[rev-vdW-DF2] Cu(acac)2 adsorbed on Al-terminated θ-CuAl2(001) precovered with 16.4 H per nm², 1.83 nm² cell, acac: acetylacetonate (remark: the surface itself rearranges; the layer rearranges into a higher form than its reference, and a lower one may exist; may include a further rebuilding of the surface): nearest-neighbor distance from adsorbate Cu to surface Cu = 2.34 angstrom, shortest interfacial Cu–Al bond, adsorbate Cu to surface Al = 2.56 angstrom, shortest interfacial O–Al bond, adsorbate O to surface Al = 1.85 angstrom, longest C-C bond length in the adsorbate = 1.49 angstrom, longest Cu-O bond length in the adsorbate = 2.23 angstrom, longest C-O bond length in the adsorbate = 1.32 angstrom